With r²SCAN, we obtain for H2SeTh [Pmmn] a number of 6d electrons per thorium atom in filled states of 2.3, a number of 5f electrons per thorium atom in filled states of 0.6, a normalized first moment of the occupied Th 5f projected density of states about the VBM of -1.90 eV, a number of 1s electrons per hydrogen atom in filled states of 1.0, a normalized first moment of the occupied H 1s projected density of states about the VBM of -3.51 eV and a number of 4p electrons per selenium atom in filled states of 4.5.